DFT results

crystal & symmetry & case & theory & remark & result \\
\hline
hexagonal gallium nitride & - & S on the N site paired with Sn on the Ga site, net spin moment: 0 μB for charge +2, 1 μB for charge +1, metastable defect configuration for charge +2 & DD-r²SCAN & the pair isn't bound at some charges; such barriers missed their lab check, and real ones can be far lower & classical h⁺ capture barrier (CCD curve crossing, q$_{initial}$ = +1) 2.12 eV \\
magnesium oxide & Fm$\bar{3}$m, #225 & N on the O site, total spin moment of 1 μB in the +2 charge state and 2 μB in the +1 charge state & r2SCAN & one charge is never the lowest (negative U); a lower electronic state was found; one vibration describes it poorly; one charge would lose its carrier to a band; from an extrapolated curve; such barriers missed their lab check, and real ones can be far lower & classical activation energy for electron capture at charge +2, from the CC diagram 0.17 eV; classical h⁺ capture barrier (CCD curve crossing, q$_{initial}$ = +1) 1.60 eV \\